Crystal  Symmetry  System  Method  Density of states within about 0.4 eV of the Fermi level [states/eV per atom]
V-Pd compound VPd12  Im-3  Pt_Pd, 4.17% Pt  MS-B86bl  1.213